Simulation summary

A S-on-F substitution (2-fold site) in YCoF5 (C2/c, #15) (substituted fraction x = 1/20) was studied in r²SCAN, where its net μ_spin per cell equals 13 μB and its max. atomic spin moment m_s equals 2.750 μB.

Within TM, KAgReBr6 (P312) is found to have a net magnetic moment μ of 0.33 Bohr magnetons per atom.

Within PBEsol+DMFT, Sr2NiO4 (I4/mmm, #139) is found to have a maximum PM-phase persistent d-shell moment of 0.071 μB, a maximum equal-time d-shell moment of 1.194 μB and a quasi-particle mass in units of the bare band mass of 1.055.

Within r²SCAN, a Ga-on-Ge substitution (site 2 of 4) in SnGe2Se2Te (P3m1, #156) (substituted fraction x = 1/12) is found to have a substitution energy E_sub of -0.15 eV.